PBE0-D3(BJ)//ωB97X-D3(BJ) predicts that the gas-phase protolysis TaCl5 + CH3CH(CH3)OH → Ta(CH3CH(CH3)O)Cl4 + HCl (remark: the same calculation in ωB97M-V missed its lab check on activation energies) has an activation enthalpy at 298 K (from separated reactants, singlet path) of -19.9 kJ/mol.
DFT (LDA) gives Mg-doped wurtzite ZnO (25% of cations replaced), dopants in full columns along [0001] (stress-free Zn$_{36}$Mg$_{12}$O$_{48}$ supercell, coherent polarization reversal via the layered hexagonal structure) (remark: not checked against measurements) a switching barrier of 76.3 meV per formula unit and an energy of the reversed state relative to the start, with the dopants left in place of 0.0 meV per formula unit.
r2SCAN+rVV10 gives the reaction RuCpEt(CO)2 → Ru(C5H5)Et(CO)* + CO* (RuCpEt(CO)2 = dicarbonyl(cyclopentadienyl)(ethyl)ruthenium) at a full inhibitor layer of bis(dimethylamino)dimethylsilane (bound by SiMe2(NMe2)2 → SiC6H17N2* + ½ H2; 1.9 per nm²) on bare Ru(0001) (1.57 nm² cell) (remark: an unconfirmed saddle; the inhibitors move aside, over an unknown barrier) a Bader charge of the reacting C atom at the transition state of 0.54 e.
ωB97M-V//ωB97X-D3(BJ) gives the gas-phase electron-impact dissociative ionization e + WOCl$_4$ → WCl$_4$⁺ + O + 2e (remark: not checked against measurements) a thermochemical threshold energy at 0 K of 14.07 eV.
PBE0-D3(BJ)//ωB97X-D3(BJ) predicts that the gas-phase dissociative electron attachment e⁻ + MoCl2(OEt) → MoCl(OEt) + Cl⁻ (remark: not checked against measurements) has a thermochemical threshold energy at 0 K of 0.70 eV.
r2SCAN with semicore states gives an In atom (bonded to 5 O at 2.07 to 2.20 Å) in amorphous indium gallium zinc oxide with an atomic ratio of In:Ga:Zn = 10:1:1 (non-defective cell, melt-quench realization 2) (remark: such values missed their lab check, which had only other elements; a learned potential made the glass) a quadrupole coupling C_Q of ¹¹⁵In of -175 MHz.
HSE06 + transition-state theory with a kT/h prefactor predicts that a dangling-bond center As2O≡In• near the interface between HfO$_2$ and an In-terminated InAs(001) substrate (0.3 Å into the InAs from interface 1, the upper cation-terminated (001) face of InAs against HfO2, total charge +1, reaction: In-H + H in a bond of the channel → bare In + H2) (remark: one path at one site in one model; the bonds that change differ from those named; not checked against measurements) has a log10 of the zero-point-corrected forward rate per second (at 125 °C) of 3.3, a log10 of the zero-point-corrected forward rate per second (at 400 °C) of 7.4, a log10 of the zero-point-corrected reverse rate per second (at 125 °C) of 2.1 and a log10 of the zero-point-corrected reverse rate per second (at 400 °C) of 6.7.
a collision-limit estimate on PBE0-D3(BJ) with Lindemann falloff predicts that the gas-phase reaction Al(N(CH3)2)Br2 → Al(N(CH3)2)Br + Br (remark: not checked against measurements) has a log10 of an upper bound on the rate constant in s⁻¹ (300 °C, in 100 Pa of N2) of -20.4.
PW6B95-D3(BJ)//ωB97X-D3(BJ) gives the protonolysis reaction BBr$_3$(g) + HCOOH(g) → BBr$_2$OCHO(g) + HBr(g) (remark: the same calculation in ωB97M-V missed its lab check on activation energies) an activation enthalpy at 298 K (from separated reactants, singlet path) of -10.5 kJ/mol.
HISS gives an N vacancy near the interface of pseudomorphic Al0.25Ga0.75N on GaN(0001) (4.2 Å into the GaN from interface 1, the Ga face, (0001), of GaN against Al0.25Ga0.75N, at a site bonded to 4 Ga) (remark: one site in one model; a metastable level in HSE06; the same calculation in HSE06 missed its lab check) a transition level above valence band of GaN (+3/+2) of 0.93 eV and a transition level above valence band of GaN (+2/+1) of 0.87 eV.
HSE06 ΔSCF on r2SCAN geometries gives an O atom (of a hydroxyl; neighbours Ga at 1.86 Å (which has 4 O), Ga at 1.87 Å (4 O); H at 1.046 Å; 1.05 Å from the defect) at interstitial H (charge -1; as a hydroxyl; nearest metals Ga at 2.4 Å, Ga at 2.4 Å, In at 2.6 Å, In at 2.6 Å and Ga at 3.0 Å) in amorphous indium gallium zinc oxide with an atomic ratio of In:Ga:Zn = 1:3:2 (remark: a learned potential made the glass; it may ionize in a larger cell; metals trap two of the electrons, and in HSE06 such forms are almost never as stable as charge +1; without the cell's charged background, about 0.2 eV higher per unit of positive charge) a core-level O 1s binding-energy shift (relative to its element's mean in the defect-free film) of 1.29 eV.
HSE06 on r2SCAN geometries gives an O atom (bonded to 2 In, 1 Ga and 1 Zn; 3.55 Å from the defect) at interstitial H (charge +1; as a hydroxyl; nearest metals Zn at 2.5 Å, Zn at 2.5 Å, In at 2.7 Å, Ga at 3.0 Å and Ga at 3.0 Å) in InGaZnO$_4$ (amorphous, quench rate = 270 K/ps) (remark: such values missed their lab check; a learned potential made the glass) a quadrupole coupling C_Q of ¹⁷O of 5.82 MHz.